Computed values

H-passivated Ge(100)-(2×1), each dimer atom bonded to one H, reaction Ge-H* + SiH2Cl2 → Ge-Cl* + SiH3Cl (ligand's swap with surface hydrogen), 1.28 nm² cell by HSE06-D3(BJ)//r²SCAN+rVV10 (remark: not checked against measurements) => E_ads before reaction (negative = bound) -0.44 eV, energy of the separated products relative to the separated reactants 0.11 eV, E_rxn with the gaseous product still adsorbed, relative to the separated reactants -0.27 eV, desorption energy of the volatile product 0.38 eV
hydroxylated α-cristobalite SiO2(101) with 4.9 single silanols per nm², reaction O-V(NEtMe)3* + H2O → O-V(NEtMe)2(OH)* + HNEtMe (co-reactant's ligand exchange; following O-H* + V(NEtMe)4 → O-V(NEtMe)3* + HNEtMe; the grafted V is bonded to one O of the surface), 1.63 nm² cell by RPBE//r²SCAN+rVV10 (remark: not checked against measurements) => E_ads before reaction (negative = bound) -0.22 eV, energy of the separated products relative to the separated reactants -0.54 eV, reaction energy ΔE, separated reactants → separated products, at the most favorable site found -0.95 eV, E_rxn with the gaseous product still adsorbed, relative to the separated reactants -0.01 eV, desorption energy of the volatile product -0.52 eV